r2SCAN meta-GGA gives Ga substituting for Pt in Cs2PtI6 in Fm-3m (1 in 4) (remark: doubtful) a net spin moment of the cell of 0.498 μB and a largest spin moment on one atom of 0.031 μB.
DFT (PBE) gives N on the O site (N$_{\mathrm{O}}$) (site 1 of 5) in triclinic magnesium pyroborate (doped with 5% nitrogen) a net spin moment of the cell of 1 μB and a largest spin moment on one atom of 0.556 μB.
SCAN predicts that a neutral W vacancy (V$_{\mathrm{W}}$) in tetragonal tungsten(VI) oxide in P4/nmm, no. 129 (32-site supercell) has a net spin moment of the cell of 6 μB and a largest spin moment on one atom of 1.315 μB.
rev-vdW-DF2 gives Mn substituting for Fe in FeOCl in P2/c (1 in 12) (remark: doubtful: the moment doesn't fit the electron count, so bands are partly filled on this k-mesh) a net spin moment of the cell of 1.28 μB and a largest spin moment on one atom of 3.613 μB.